First-principles data

## O-site H (H_O) in a low-density amorphous InGaZnO$_4$ model (4.75 g/cm³), 0 charge state, H–Ga and H–In bond lengths 1.60 and 2.33 Å, shortest H···O distance 2.74 Å
r2SCAN results
remark: a learned potential made the glass
Bader charge on H: -0.44 e

## an O vacancy holding one H in amorphous In-Ga-Zn oxide (In:Ga:Zn = 1:3:6), charge 0, with H bonded to Zn at 1.59 Å, Zn at 1.73 Å, Ga at 2.13 Å, and 2.43 Å from the nearest O
r2SCAN results
remark: a learned potential made the glass
Bader charge on H: -0.40 e

## PtAl2 (Fm-3m), H trapped at a vacancy of Al, H next to 1 Pt and 1 Al
r2SCAN results
Bader charge on H: -0.27 e
volume of the H atom's Bader basin: 6.3 Å3

## an O vacancy holding one H in amorphous In-Sn-Zn oxide (In:Sn:Zn = 3:1:2), charge 0, with H bonded to In at 1.98 Å, In at 2.00 Å, and 2.70 Å from the nearest O
r2SCAN results
remark: a learned potential made the glass
Bader charge on H: -0.51 e

## an O vacancy holding one H in amorphous In-Ga-Zn oxide (In:Ga:Zn = 3:1:2), charge 0, with H bonded to In at 1.84 Å, In at 2.25 Å, and 2.70 Å from the nearest O
r2SCAN results
remark: a learned potential made the glass
Bader charge on H: -0.42 e

## additional H atom in a-TiSi, one cell, ground-state site, nearby Ti at 1.84, 1.90, 1.94 and 1.96 Å
r2SCAN results
remark: a learned potential made the glass
H Bader charge: -0.66 e
est. partial vol. of H: 1.6 Å3
greatest distance moved by a host atom (one of the silicon atoms): 0.07 Å

## Pd (Fm-3m), H trapped at a vacancy, H next to 3 Pd
r2SCAN results
remark: run without spin, though r2SCAN would give the crystal moments
Bader charge on H: -0.03 e
volume of the H atom's Bader basin: 3.9 Å3

## H-occupied O vacancy in amorphous Ga-Zn oxide with Ga:Zn = 1:5, 0 charge state, H–Zn bond lengths 1.68 Å and 1.68 Å, shortest H···O distance 2.83 Å
r2SCAN results
remark: a learned potential made the glass
Bader charge on H: -0.45 e

## hexagonal Ru (elemental ruthenium) (No. 194), (0001) cleavage with H occupying interstitial sites on the fracture plane, H sheet density 31.58 nm⁻² (2 per primitive in-plane cell), no net charge, cleaved between atomic layers 2.13 Å apart, then relaxed with H on the surface
r2SCAN results
Bader charge on H: -0.24 e
d$_{min}$(H-Ru): 1.875 Å
height of hydrogen relative to the outermost substrate atom: 1.04 Å

## cubic W (wolfram) (No. 223), H hopping between interstitial positions, at the highest-energy saddle point for 3D diffusion, H coordinated by 3 W
r2SCAN results
Bader charge on H: -0.54 e
volume of the H atom's Bader basin: 3.4 Å3

## an O vacancy holding one H in amorphous In-Ga-Zn oxide (In:Ga:Zn = 1:4:1), charge 0, with H bonded to Ga at 1.60 Å, In at 2.06 Å, and 2.66 Å from the nearest O
r2SCAN results
remark: a learned potential made the glass
Bader charge on H: -0.45 e

## a-In-Ga-Zn-O (In:Ga:Zn = 5:1:6) containing an H_i defect, 0 charge state, H–Zn bond lengths 1.72 Å and 1.79 Å, shortest H···O distance 2.58 Å
r2SCAN results
remark: a learned potential made the glass
Bader charge on H: -0.29 e

## H-occupied O vacancy in amorphous In-Ga oxide with In:Ga = 1:2, 0 charge state, H–Ga and H–In bond lengths 1.63 and 2.06 Å, shortest H···O distance 2.64 Å
r2SCAN results
remark: a learned potential made the glass
Bader charge on H: -0.47 e

## hexagonal VSi$_2$ (vanadium disilicide) (No. 180), H in an interstitial position (H$_{i}$), energetically preferred site, H with 2 V and 2 Si neighbors
r2SCAN results
Bader charge on H: -0.69 e
volume of the H atom's Bader basin: 4.1 Å3

## hexagonal TaB$_2$ (tantalum diboride) (No. 191), H hopping between interstitial positions, highest saddle point for diffusion in the (001) plane, H coordinated by 2 B
r2SCAN results
remark: the real crystal is probably full of vacancies, unlike this ideal one
Bader charge on H: -0.60 e
volume of the H atom's Bader basin: 3.2 Å3

## Ti2CN (I41/amd), H migration by the interstitial mechanism, at the highest saddle for diffusion in three dimensions, H next to 2 C and 4 Ti and 2 N
r2SCAN results
Bader charge on H: -0.14 e
volume of the H atom's Bader basin: 2.6 Å3

## an O vacancy holding one H in amorphous In-Ga-Zn oxide (In:Ga:Zn = 1:2:1), charge 0, with H bonded to In at 1.86 Å, Zn at 1.87 Å, Ga at 2.19 Å, and 2.68 Å from the nearest O
r2SCAN results
remark: a learned potential made the glass
Bader charge on H: -0.42 e

## O vacancy occupied by a single H atom in amorphous In-Ga-Zn-O (In:Ga:Zn = 1:1:2), 0 charge state, H–Zn bond lengths 1.63 Å and 1.82 Å, shortest H···O distance 2.77 Å
r2SCAN results
remark: a learned potential made the glass
Bader charge on H: -0.45 e

## hexagonal AlNTi$_2$ (No. 194), one H atom captured by the Al monovacancy, H coordinated by 3 Ti
r2SCAN results
Bader charge on H: -0.64 e
volume of the H atom's Bader basin: 7.5 Å3

## tetragonal AlN$_2$Ti (No. 141), H hopping between interstitial positions, at the highest-energy saddle point for 3D diffusion, H coordinated by 1 N and 1 Ti
r2SCAN results
Bader charge on H: -0.08 e
volume of the H atom's Bader basin: 2.4 Å3

## O vacancy occupied by a single H atom in amorphous In-Ga-Zn-O (In:Ga:Zn = 2:1:3), 0 charge state, H–Zn and H–In bond lengths 1.62 and 1.84 Å, shortest H···O distance 2.44 Å
r2SCAN results
remark: a learned potential made the glass
Bader charge on H: -0.41 e

## trigonal W$_2$C (tungsten hemicarbide) (No. 162), H hopping between interstitial positions, highest TS for 2D diffusion in the (001) plane, H coordination: 3 W + 1 C
r2SCAN results
Bader charge on H: -0.47 e
volume of the H atom's Bader basin: 3.7 Å3

## hexagonal SiC (carborundum) (No. 186), H_i at the (0001) double Shockley stacking fault (2SSF) of type (6,2), 4H polytype, Zhdanov notation read towards the Si face, charge state +1
r2SCAN (VASP) results
remark: a relaxation didn't converge
net Bader charge on H at the most stable site in or next to the fault: 0.0 e
closest hydrogen–carbon contact at the energetically preferred site in or adjoining the fault: 1.114 Å
QTAIM charge of H at a site remote from the fault: 0.0 e
shortest H–C bond length far from the fault: 1.114 Å

## orthorhombic NiSi (nickel monosilicide) (No. 62), one H atom captured by the Si monovacancy, H coordinated by 3 Ni
r2SCAN results
Bader charge on H: -0.23 e
volume of the H atom's Bader basin: 4.6 Å3